Computed values

LiAgNiF4 [Imma, #74] | r²SCAN+U | field gradient Vzz (Li) 0.21 ×10²¹ V/m² | field gradient's asymmetry (Li) 0.37 | quadrupole coupling size (Li) 0.204 MHz | highest NQR line (Li) 0.104 MHz | field gradient Vzz (Ag) 6.72 ×10²¹ V/m² | field gradient's asymmetry (Ag) 0.04
Hf10AgSb5 [I422, #97] | r²SCAN | field gradient Vzz (Ag) 7.91 ×10²¹ V/m² | field gradient's asymmetry (Ag) 0.00